Calculated properties

- m-hafnium oxide, substitutional sulfur on the oxygen site next to substitutional titanium on the hafnium site (SO–TiHf), charge +1, spin 1/2, on the O site with 3 Hf at a mean 2.08 Å, about C1 symmetry, nucleus: Hf with 6 O at 2.07 to 2.19 Å and 1 S at 2.49 Å, 2.49 Å from the atom with the most spin: DD-PBE0 on HSE06 geometries (remark: this charge is never the stable one) spin density integrated over the atom's Voronoi cell 0.000 electrons
- Pb2ZrTiO6 (R3m), Ag on Zr's site: DD-RSH-CAM ZPL energy for electron capture by the -2 charge state 3.35 eV, relaxation energy for electron capture in charge state -2 1.38 eV, mean phonon energy ħω for electron capture at q = -2 63 meV, classical barrier for nonradiative electron capture in the -2 charge state 0.70 eV, peak photon energy emitted if electron capture by the -2 charge state is radiative 1.97 eV, full width at half maximum of the emission band at room temperature for electron capture at charge -2 0.76 eV
- perovskite CaTiO3 with 1 Bi for Ca and 1 Sc for Ti in 8 formula units, one quasi-random cell, stress-free, space group P1, pseudocubic axes a ≤ b ≤ c: r2SCAN+rVV10 (remark: not checked against measurements; the perovskite cell's tilts and polarity may come from its cation order) ⟨B–X–B⟩ angle (B = octahedral cation, X = bridging anion) 153.0 deg, maximum absolute deviation of the lattice angles α, β, γ from 90° 1.2 deg
- loss of one H atom from adsorbed AlHF₂ to the Al/Ru-terminated RuAl(110) surface, leaving AlF₂* and H*: rev-vdW-DF2 (remark: this method puts whole depositions too far uphill) reaction energy for separately adsorbed reactants and products 0.15 eV
- TiN(111), with a full layer of O in the places of the next N, and H on one O in three, F atom (bonded to C; one of 2 alike) of intact adsorbed CF2, coverage 1.08 per nm²: r2SCAN ΔSCF on r2SCAN+rVV10 geometries (remark: not checked against measurements; an idealized termination; at best metastable, as a reacted form is lower) F 1s BE shift (after adding the work function of the surface without adsorbates, reference: F attached to C in CF₂ vapor) -5.17 eV, F 1s BE shift, initial-state part (adsorbate-free surface WF added, reference: F bonded to C in gas-phase CF₂) -2.23 eV, F 1s BE shift due to final-state effects, referenced to F bound to C in CF₂ vapor (WF of the adsorbate-free surface added to the BE) -2.94 eV
- diamond(111), with one H on each top C atom, after adsorbing 18.3 O per nm², removal of one surface atom as CO(g), 0.88 nm² cell: r2SCAN+rVV10 (remark: not checked against measurements; an upper bound) ΔE_rem (minimum over sites found, any ligands supplied by the surface) 6.08 eV
- O interstitial in amorphous In-Ga-Zn-O (In:Ga:Zn = 2:1:3), at a site where it rests at charge 0 as a peroxide ion, with O bonded to Zn at 2.01 Å, Ga at 2.13 Å, Zn at 2.39 Å, and O bonded to Zn at 1.98 Å, Zn at 2.09 Å, In at 2.50 Å: DFT-r2SCAN (remark: a learned potential made the glass; not checked against measurements, and a related check on crystals missed; a single hole may be bound too weakly; one site in one model; includes a lasting rearrangement of the glass) trap depth E_c − E_t (-2/-1) 0.42 eV, trap level E_t − E_v (-2/-1) 0.58 eV
- monoclinic zirconia (P2₁/c), substitutional lanthanum on the zirconium site next to substitutional silicon on the zirconium site (LaZr–SiZr), charge 0, spin 1/2, about C1 symmetry, nucleus: Zr with 7 O at 2.03 to 2.24 Å, 2.22 Å from the atom with the most spin: DFT-HSE06 (remark: a lower, rearranged state exists; the isotropic part lacks core polarization) ⁹¹Zr dipolar hyperfine term T (A∥ = a_iso + 2T) 0.50 MHz
- polar orthorhombic (Pca21) Hf0.5Zr0.5O2 with Mg on 3.12% of the cation sites and compensating vacancies on 1.56% of the O sites, (001) film at +3% biaxial strain, one quasi-random Zr16Hf15MgO63 cell, uniform polarization reversal with the polar and spacer layers swapping roles: r2SCAN+rVV10 mean anion shift relative to the cation sublattice 0.451 Å, anion effective charge Z_eff averaged over its displacement -1.83 e
- bare W(110) surface, F atom (bonded to 3 W of the surface; one of 2 alike) of reacted SF4 (split into S (on W) and 4 × F (on W)), coverage 0.88 per nm²: r2SCAN ΔSCF on r2SCAN+rVV10 geometries (remark: not checked against measurements; other products may be lower) ΔE_B(F 1s) + Φ(adsorbate-free surface), relative to the average over 4 F bonded to S in gaseous SF₄ -4.08 eV, initial-state part of the F 1s shift (relative to F bonded to S in gaseous SF4, a mean over 4 such atoms, after adding the adsorbate-free surface's work function) -0.31 eV, final-state (screening) part of the F 1s shift (relative to F bonded to S in gaseous SF4, a mean over 4 such atoms, after adding the adsorbate-free surface's work function) -3.77 eV
- first transition state for NH₃-assisted hydrolysis of the Si–N bond in the silicon nitride cluster model Si(NH₂)(OH)₂-N(SiH₃)₂ in aqueous solution, 3 further explicit waters, etchant at 1 mol/L, associative path; at this point: Si-O forms and H transfer: B3LYP-D4/C-PCM Si–N distance to the leaving group 1.765 Å, imag. freq. (abs. value) 782 cm-1, forming Si–O bond distance 1.899 Å, forming bond–leaving group bond angle 88 deg
- wurtzite cadmium sulfide, potassium interstitial (Kᵢ), with chemical potentials relative to the elements of 0 eV for K: r2SCAN+rVV10 with HSE06 band edges + a hydrogenic model with r2SCAN's band mass (remark: a lower state may be missing; not checked against measurements) E_f(q = 0, E_F = E_VBM) 0.25 eV
- hafnium silicate (I4₁/amd), substitutional antimony on the hafnium site (SbHf), net spin 0 μB at charge -3 and 1 μB at charge -4: DFT-r2SCAN (remark: one charge is never the lowest (negative U)) total mass-weighted distortion ΔQ (-3/-4) 3.75 amu^½ Å, max. atomic displacement, -3/-4 0.27 Å
- niobium (Im-3m), platinum on the niobium sublattice at the γ_us configuration for (110) slip by 1/2[1-11]: PBEsol on r2SCAN geometries (remark: not checked against measurements) E_seg at the site nearest the fault plane, negative for binding 0.296 eV, minimum segregation energy among sites near the fault, negative if attractive 0.056 eV
- the gas-phase oxidative addition Pt(CH3)2(CO)2 + GeH4 → PtH(GeH3)(CH3)2(CO)2: CCSD(T)//ωB97X-D3(BJ) (remark: the same calculation in ωB97M-V missed its lab check on transition metals' reaction enthalpies) reaction enthalpy ΔH_r (298 K) 16.0 kJ mol⁻¹
- corundum (alumina), substitutional platinum on the aluminum site (PtAl), net spin 2 μB at charge -1 and 1 μB at charge -2: DFT-r2SCAN (remark: one charge is never the lowest (negative U); such values missed their lab check) PL band width W(0 K) for hole capture by the -2 state 0.59 eV
- anatase TiO₂(001) without adsorbates, etch step CF3I(g) → CF3 (on 1 O and 1 Ti) + I (on 1 Ti), with the surface's Ti-O parted (CF3I breaking its C-I bond), 1.28 nm² cell: RPBE//r2SCAN+rVV10 (remark: not checked against measurements; the surface is metastable, as it has a lower form) intrinsic activation energy (relative to the adsorbed reactant) 1.89 eV, transition-state energy vs. reactants at infinite separation 1.59 eV, transition-state energy relative to the final state, E_TS − E_FS 2.98 eV
- the reaction Hf(CH3O)(MeCp)2(CH3)(NH3)* → Hf(CH3O)(MeCp)2(CH3)* + NH3* on Hf/N-terminated HfN(100): harmonic transition-state theory on r2SCAN+rVV10//rev-vdW-DF2 (remark: the same calculation in rev-vdW-DF2 missed its lab check on barriers; the barrier may be far too high, as the path may not begin at the reactant's lowest pose; only an estimate, as no saddle converged) lg(k_fwd/s⁻¹) at 200 °C -1.4, lg(k_fwd/s⁻¹) at 300 °C 1.3, lg(k_fwd/s⁻¹) at 400 °C 3.2, log10(k_rev/s⁻¹) at 300 °C, per site at unit coverages 0.9
- transition state of the gas-phase protolysis Rh(EtCp)(cod) + HCOOH → Rh(HCOO)(cod) + EtCpH, singlet path; EtCpH: 1-ethylcyclopentadiene, cod: 1,5-cyclooctadiene: ωB97X-D3(BJ) forming H–C bond length 1.41 Å, MBO of the forming H–C bond 0.43
- alpha-germanium, aluminum at a substitutional site next to nitrogen at a substitutional site (AlGe–NGe), at the measured lattice, charge 0, C3v symmetry, local vibrational mode: the highest of 4, shared by the defect's N and Al: DFT-HSE06 harmonic frequency calculated in the 64-atom host supercell with one k-point 505 cm-1
- clean copper (110) surface, ordered monolayer of the thiol C6H6S (R-SH → RS* + ½ H2, R = phenyl), 3.72 molecules per nm², 1 per cell: rev-vdW-DF2 (remark: without the metal adatoms that real thiolates bind) average number of bonds to the surface 2 per molecule, bond length ⟨r(S_mol–Cu_surf)⟩ 2.26 Å
- amorphous multicomponent oxide with In, Ga and Zn cations in a mole ratio of 3:2:1, O atom (neighbours Ga at 1.90 Å (which has 4 O), Ga at 1.95 Å (5 O), In at 2.07 Å (6 O)), defect-free, quenched sample 3: DFT-r2SCAN (remark: not checked against measurements; a learned potential made the glass) ΔE_B(O 1s, initial state) with respect to the pristine-film O average -0.50 eV
- IrO2 (P42/mnm), Ta migration by the vacancy mechanism, on Ir's site, paired with a vacancy of Ir: optB86b-vdW on r2SCAN geometries (remark: not checked against measurements; a lower path may be missing; activation energies built on it missed their lab check) energy barrier for migration parallel to [001] 5.26 eV, upper bound on the barrier to 3D long-range migration, E_m 5.34 eV, highest saddle-point energy for solute jumps, relative to the most stable solute–vacancy pair 3.36 eV
- α-cristobalite SiO₂(101) with 4.9 Si-CH₃ per nm², etch step (*O)3Si(CH3) + HF(g) + HF(g) → (*O)3SiF + CH4(g) + HF(g) (HF replacing CH3, with a second HF as the proton's relay), 1.63 nm² cell: transition-state theory on HSE06-D3(BJ)//r2SCAN+rVV10 (remark: r2SCAN+rVV10 missed its lab check on barriers) base-10 logarithm of the first-order rate constant in s⁻¹ for reaction of the adsorbed reactant at 25 °C -26.7, base-10 logarithm of the first-order rate constant in s⁻¹ for reaction of the adsorbed reactant at 250 °C -10.4, base-10 logarithm of the first-order rate constant in s⁻¹ for reaction of the adsorbed reactant at 600 °C -1.7